Within PBEsol on r2SCAN+rVV10 geometries, a free-standing (100) film of 6 cation layers cut from cubic (Fm-3m) ZrO2 (with 2 H2O taken up on each face per 26 Å² cell) (remark: not checked against measurements) is found to have an energy of the parent bulk crystal relative to the bulk monoclinic (P21/c) phase of 143.3 meV per cation. Within PBEsol on r2SCAN+rVV10 geometries, a free-standing (011) slab of polar orthorhombic (Pca21) HfO₂ with 8 cation layers (c as the polar axis, unpassivated) (remark: not checked against measurements) is found to have an energy of the parent bulk crystal relative to the bulk monoclinic (P21/c) phase of 60.0 meV per cation. a free-standing (001) slab of polar orthorhombic (Pca21) Hf₀.₅Zr₀.₅O₂ with 4 cation layers (polar axis along c, alternating Hf and Zr planes, 2 H₂O adsorbed per 26 Å² surface cell on each side) was studied in PBEsol on r2SCAN+rVV10 geometries (remark: not checked against measurements), where its energy of the parent bulk crystal relative to the bulk monoclinic (P21/c) phase equals 55.8 meV per cation.